First-principles data

initially bare NiAl(110), after adsorbing 13.0 N per nm², removal of one surface atom as Ni(g), 0.92 nm² cell / r2SCAN+rVV10 (remark: not checked against measurements; a rebuilt layer, which a real surface needn't reach; an upper bound) / energy required for removal at the least strongly held site found, any ligands being taken from the surface: 4.93 eV
H-terminated Si(110) (one H per top Si atom) with 2.4 HCl per nm² adsorbed, removal of one surface atom as SiHCl2(g), 1.25 nm^2 surface supercell / rev-vdW-DF2//r2SCAN+rVV10 (remark: not checked against measurements; a rebuilt layer, which a real surface needn't reach; an upper bound) / energy required for removal at the least strongly held site found, any ligands being taken from the surface: 3.21 eV
initially clean Ge(100)-p(2×2) with buckled dimers after adsorption of 12.5 H atoms per nm², removal of one surface atom as GeH2(g), 1.28 nm^2 surface supercell / r2SCAN+rVV10 (remark: not checked against measurements; a rebuilt layer, which a real surface needn't reach; an upper bound) / energy required for removal at the least strongly held site found, any ligands being taken from the surface: 2.30 eV
clean Ru(0001) surface after uptake of 11.9 Cl atoms/nm², removal of one surface atom as RuCl4(g), 0.76 nm^2 surface supercell / RPBE//r2SCAN+rVV10 (remark: not checked against measurements; an upper bound) / energy required for removal at the least strongly held site found, any ligands being taken from the surface: 0.42 eV
HCl adsorbed at 4.5 nm⁻² on hydroxylated bixbyite In2O3(111) bearing 3.4 bridge-bonded OH per nm², removal of one surface atom as H2O(g), 1.78 nm^2 surface supercell / RPBE//r2SCAN+rVV10 (remark: not checked against measurements; a rebuilt layer, which a real surface needn't reach; an upper bound) / energy required for removal at the least strongly held site found, any ligands being taken from the surface: 0.20 eV
initially bare MgO(100), after adsorbing 8.5 HBr per nm², removal of one surface atom as MgBr2(g), 1.41 nm² cell / RPBE//r2SCAN+rVV10 (remark: not checked against measurements; a rebuilt layer, which a real surface needn't reach; an upper bound) / energy required for removal at the least strongly held site found, any ligands being taken from the surface: 2.90 eV
Si0.5Ge0.5(100), with OH on each dimer's Si and H on its Ge, on alternate sides of the row, after replacing 1.6 OH per nm² by F, removal of one surface atom as SiF(g), 1.23 nm² cell / r2SCAN+rVV10 (remark: not checked against measurements; an upper bound; one random arrangement of the alloy) / energy required for removal at the least strongly held site found, any ligands being taken from the surface: 5.73 eV
initially bare wurtzite ZnO(10-10), after replacing 3.0 O per nm² by 2 Cl each, removal of one surface atom as ZnCl2(g), 1.34 nm² cell / r2SCAN+rVV10 (remark: not checked against measurements; a rebuilt layer, which a real surface needn't reach; an upper bound) / energy required for removal at the least strongly held site found, any ligands being taken from the surface: 2.80 eV
initially clean diamond(100)-(2×1) with symmetric dimers after adsorption of 4.0 O atoms per nm², removal of one surface atom as CO2(g), 1.01 nm^2 surface supercell / RPBE//r2SCAN+rVV10 (remark: not checked against measurements; a rebuilt layer, which a real surface needn't reach; an upper bound; its electronic state is in doubt; r2SCAN+rVV10's magnetism here may be an artefact) / energy required for removal at the least strongly held site found, any ligands being taken from the surface: 0.79 eV
amorphous HfO2 with 6.7 OH per nm², after adsorbing 1.7 HCl per nm², removal of one surface atom as H2O(g), 1.20 nm² cell / HSE06//r2SCAN+rVV10 (remark: not checked against measurements; an upper bound; one patch of a glass that a learned potential made) / energy required for removal at the least strongly held site found, any ligands being taken from the surface: 0.83 eV
clean Cu(111) surface after uptake of 13.7 Cl atoms/nm², removal of one surface atom as Cu(g), 0.66 nm^2 surface supercell / rev-vdW-DF2//r2SCAN+rVV10 (remark: not checked against measurements; a rebuilt layer, which a real surface needn't reach; an upper bound) / energy required for removal at the least strongly held site found, any ligands being taken from the surface: 4.54 eV
rearranged OH-terminated amorphous InGaZnO4 after adsorption of 6.9 HCl/nm², removal of one surface atom as InCl3(g), 1.16 nm^2 surface supercell / HSE06//r2SCAN+rVV10 (remark: not checked against measurements; a rebuilt layer, which a real surface needn't reach; an upper bound; one patch of a glass that a learned potential made) / energy required for removal at the least strongly held site found, any ligands being taken from the surface: 2.04 eV
restructured a-Al2O3 with F after substituting 2 F for each of 1.8 O atoms per nm², removal of one surface atom as AlF3(g), 1.11 nm^2 surface supercell / r2SCAN+rVV10 (remark: not checked against measurements; a rebuilt layer, which a real surface needn't reach; an upper bound; one patch of a glass that a learned potential made) / energy required for removal at the least strongly held site found, any ligands being taken from the surface: 3.31 eV
initially bare Ir(111), after adsorbing 15.7 Cl per nm², removal of one surface atom as IrCl3(g), 0.76 nm² cell / r2SCAN+rVV10 (remark: not checked against measurements; a rebuilt layer, which a real surface needn't reach; an upper bound) / energy required for removal at the least strongly held site found, any ligands being taken from the surface: 3.69 eV
OH-passivated 4H-SiC(0001) (one ligand per surface Si) with 6.1 Si–OH sites per nm² converted to Si–F, removal of one surface atom as SiF(g), 0.98 nm^2 surface supercell / rev-vdW-DF2//r2SCAN+rVV10 (remark: not checked against measurements; an upper bound; on the hexagonally stacked one of this polytype's two terraces; the starting surface has a lower form) / energy required for removal at the least strongly held site found, any ligands being taken from the surface: 9.31 eV
rearranged form of bare β-Ga2O3(010), after adsorbing 7.3 HCl per nm², removal of one surface atom as H2O(g), 1.37 nm² cell / rev-vdW-DF2//r2SCAN+rVV10 (remark: not checked against measurements; a rebuilt layer, which a real surface needn't reach; an upper bound) / energy required for removal at the least strongly held site found, any ligands being taken from the surface: 1.01 eV
fluorinated monoclinic ZrO2(001) at 7.5 bridging F per square nanometre, following adsorption of 1.9 HF per square nanometre, removal of one surface atom as ZrF4(g), 1.07 nm^2 surface supercell / rev-vdW-DF2//r2SCAN+rVV10 (remark: not checked against measurements; an upper bound) / energy required for removal at the least strongly held site found, any ligands being taken from the surface: 4.23 eV
clean Al(111) surface after uptake of 21.8 H atoms/nm², removal of one surface atom as AlH3(g), 0.83 nm^2 surface supercell / RPBE//r2SCAN+rVV10 (remark: not checked against measurements; a rebuilt layer, which a real surface needn't reach; an upper bound) / energy required for removal at the least strongly held site found, any ligands being taken from the surface: 1.41 eV
initially clean AlN(10-10) after adsorption of 4.3 Cl atoms per nm², removal of one surface atom as AlCl3(g), 0.93 nm^2 surface supercell / RPBE//r2SCAN+rVV10 (remark: not checked against measurements; a rebuilt layer, which a real surface needn't reach; an upper bound) / energy required for removal at the least strongly held site found, any ligands being taken from the surface: 4.91 eV
clean Ni(100) surface after uptake of 1.0 N atoms/nm², removal of one surface atom as Ni(g), 0.96 nm^2 surface supercell / RPBE//r2SCAN+rVV10 (remark: not checked against measurements; an upper bound; its electronic state is in doubt) / energy required for removal at the least strongly held site found, any ligands being taken from the surface: 4.84 eV
clean Mo(100) surface after uptake of 20.2 F atoms/nm², removal of one surface atom as MoF3(g), 0.79 nm^2 surface supercell / r2SCAN+rVV10 (remark: not checked against measurements; a rebuilt layer, which a real surface needn't reach; an upper bound; r2SCAN+rVV10's magnetism here may be an artefact) / energy required for removal at the least strongly held site found, any ligands being taken from the surface: 3.39 eV
restructured clean β-Si3N4(0001) after N-to-F exchange of 2.0 N nm⁻² at 3 F per N removed, removal of one surface atom as SiF4(g), 1.50 nm^2 surface supercell / rev-vdW-DF2//r2SCAN+rVV10 (remark: not checked against measurements; a rebuilt layer, which a real surface needn't reach; an upper bound) / energy required for removal at the least strongly held site found, any ligands being taken from the surface: 9.77 eV
hydroxylated (0001) face of hexagonal-phase La2O3 in a rearranged configuration with OH, after adsorbing 6.7 molecules of HCl per square nanometer, removal of one surface atom as H2O(g), 1.20 nm^2 surface supercell / r2SCAN+rVV10 (remark: not checked against measurements; a rebuilt layer, which a real surface needn't reach; an upper bound) / energy required for removal at the least strongly held site found, any ligands being taken from the surface: 0.90 eV
siloxane-bridged α-quartz SiO2(0001) with 1.4 HBr/nm² adsorbed on the bare surface, removal of one surface atom as H2O(g), 1.44 nm^2 surface supercell / rev-vdW-DF2//r2SCAN+rVV10 (remark: not checked against measurements; a rebuilt layer, which a real surface needn't reach; an upper bound) / energy required for removal at the least strongly held site found, any ligands being taken from the surface: 4.98 eV